Computed values

TiAuB (Cmcm, orthorhombic) was studied in r²SCAN, where its lightness (L*) equals 76, its a* equals 1, its yellowness (b*) equals 3 and its colour coordinate C* (CIELAB) equals 3.